[PBEsol] α-cristobalite SiO2(101) with 4.9 single silanols per nm², band of the C-O stretch of O bonded to C and Hf (mixed with the rock of CH3 bonded to C; the higher in wavenumber of 2 such; one mode per cell) at the reacting site after the step O-HfCl3* + iPrOH → O-HfCl2(OiPr)* + HCl (earlier: HfCl4 binds at O-H and loses Cl as HCl), 1.6 nm² cell (remark: another conformer than in r2SCAN+rVV10; the product may have lower forms): mean length of the stretching bonds = 1.415 Å